Task: estimate the hybrid DFT (HSE06) result for a Pt dopant on a Si site in 4H-SiC (4H polytype, charge -2, spin 1, on the hexagonal site of Si, about C3v symmetry, nucleus: C with 3 Si at 1.80 to 1.81 Å and 1 Pt at 2.13 Å, 2.13 Å from the atom with the most spin) (remark: the ground state is unsure).
Answer: carbon-13 contact hyperfine coupling -5.09 MHz, anisotropic ¹³C HFC A<sub>aniso</sub> (A∥ = A<sub>iso</sub> + 2A_aniso) -0.58 MHz, net unpaired spin inside the atomic Voronoi polyhedron 0.043 electrons, s-orbital spin population in the atom's PAW sphere -0.001 electrons and p-orbital spin population in the atom's PAW sphere 0.007 electrons

Task: estimate the hybrid DFT (HSE06) result for a defect pair of a substitutional Mg atom and a substitutional Si atom in C [Fd-3m] (charge +1, spin 1/2, about Cs symmetry, nucleus: C with 3 C at 1.47 to 1.66 Å and 1 Mg at 1.82 Å, 2.97 Å from the atom with the most spin, mean of 2 alike) (remark: probably depends on the cell's size).
Answer: carbon-13 contact hyperfine coupling 7.88 MHz, anisotropic ¹³C HFC A<sub>aniso</sub> (A∥ = A<sub>iso</sub> + 2A_aniso) 5.84 MHz, net unpaired spin inside the atomic Voronoi polyhedron 0.045 electrons, s-orbital spin population in the atom's PAW sphere 0.002 electrons and p-orbital spin population in the atom's PAW sphere 0.030 electrons